Computed values

Within harmonic transition-state theory on r²SCAN+rVV10//rev-vdW-DF2, the reaction CH3CH2I* → CH3CHI* + H* on Ru(0001) precovered with 9.8 CO per nm² (1.02 nm² cell) (remark: the same calculation in rev-vdW-DF2 missed its lab check on clean surfaces' barriers; an adsorbed state may be short-lived; further bonds break past the saddle) is found to have a log10 of the backward rate constant in s⁻¹ (300 °C, per site at unit coverages) of 9.4.